MoSnS4 (Cm, #8); r2SCAN+rVV10 (remark: doubtful: the gap is so narrow that the bands may be inverted); electron band mass 0.54 m0
C4Br4S3 (P-1, #2); rVV10 (remark: doubtful); electron band mass 1.45 m0
Ge2Bi2S2Te3 (R3m, #160); r2SCAN+rVV10; electron band mass 0.24 m0
SrAsH (R3m, #160), -0.75% biaxial strain parallel to (0001); r2SCAN+rVV10; electron band mass 0.36 m0
ScGaO3 (Pmn21); DFT (r2SCAN); electron band mass 1.57 m0
SrSiVSbO8 (P3, #143); DFT (r2SCAN) (remark: doubtful); electron band mass 5.53 m0
ordered AlSe0.5S0.5 (R3m, #160); r2SCAN+rVV10; electron band mass 0.49 m0
C4H5BrClN3 (P-1, #2); HISS; electron band mass 3.23 m0
C30H36Br2N2S4 (P-1, #2); HSE06+D3; electron band mass 2.01 m0
CdAs2 (I4122), +0.8% biaxial strain in the (100) plane; GLLB-SC; electron band mass 0.21 m0; vs experimental value: unstrained CdAs2 (I4122): electron mass = 0.2 m_e
monoclinic TaBiBa2O6; vdW-DF3-opt1; electron band mass 0.49 m0
C52H46O4 (P-1, #2); rVV10 (remark: doubtful: the cell isn't fully relaxed); electron band mass 8.68 m0